Calculated properties

When 1,2,4-triazole adsorbed on amorphous SiO2 with 2.1 OSiMe3 and 2.1 OH per nm² (coverage 0.69 per nm², intact) is calculated with r2SCAN+rVV10 (remark: distant slab atoms move, so it may depend on the cell's size; one small patch, and a learned potential made the glass; the surface is metastable, as it has a lower form), the shortest hydrogen bond (O-H···N, from the surface's H to the acceptor) is 1.74 Å, the largest change in N-H bond length on adsorption is 0.014 Å, the largest change in C-N bond length on adsorption is -0.008 Å and the largest change in N-N bond length on adsorption is -0.001 Å.